Calculated properties

one-shot HSE06 on r2SCAN+rVV10 orbitals and geometries run on a free-standing (10-10) film of 6 cation layers cut from wurtzite (P63mc) ZnO, 2×1 cell, with 2 × (O replaced by 2 F) on each face per 34 Å² cell (remark: not checked against measurements; the k-mesh can miss a band edge) finished: ionization energy averaged over both surfaces = 8.95 eV, electron affinity averaged over both surfaces = 6.14 eV, calculated energy band gap (counting any surface states) = 2.82 eV
one-shot HSE06 on r2SCAN+rVV10 orbitals and geometries run on slab model of the monoclinic ZrO2 (100) surface (P21/c, free-standing, 6 cation layers), H2O uptake: 4 per 28 Å² per face (remark: this method missed its lab check; some molecules are loosely bound and turn easily; sensitive to the arrangement of H; the k-mesh can miss a band edge) finished: ionization energy from the bulk VBM at the surface with the higher vacuum level = 8.50 eV, ionisation energy from the bulk band edge (face with the lower vacuum level) = 8.41 eV
HSE06 on r2SCAN+rVV10 geometries run on slab model of the monoclinic HfO2 (-101) surface (P21/c, free-standing, 8 cation layers), unpassivated (remark: not checked against measurements; the k-mesh can miss a band edge) finished: ionization energy averaged over both surfaces = 7.61 eV, electron affinity averaged over both surfaces = 2.00 eV, calculated energy band gap (counting any surface states) = 5.61 eV
one-shot HSE06 on r2SCAN+rVV10 orbitals and geometries run on free-standing (112)-oriented anatase TiO2 film (I41/amd, 6 cation layers thick), H2O uptake: 2 per 29 Å² per face (remark: not checked against measurements; sensitive to the arrangement of H; the k-mesh can miss a band edge) finished: ionization energy averaged over both surfaces = 7.30 eV
one-shot HSE06 on r2SCAN+rVV10 orbitals and geometries run on a free-standing (011) film of 8 cation layers cut from monoclinic (P21/c) Hf0.5Zr0.5O2, Hf and Zr in alternate planes, with 5 H2O taken up on each face per 38 Å² cell (remark: this method missed its lab check; some molecules are loosely bound and turn easily; sensitive to the arrangement of H; the k-mesh can miss a band edge) finished: bulk-referenced ionization potential (average of the two surfaces) = 6.54 eV
one-shot HSE06 on r2SCAN+rVV10 orbitals and geometries run on a free-standing (11-20) film of 6 cation layers cut from α (corundum, R-3c) Al2O3, indexed on a 4.8 × 4.8 × 13.0 Å cell, with 2 HCl taken up on each face per 36 Å² cell (remark: this method missed its lab check; sensitive to the arrangement of H; the k-mesh can miss a band edge) finished: bulk-referenced ionization potential (average of the two surfaces) = 9.69 eV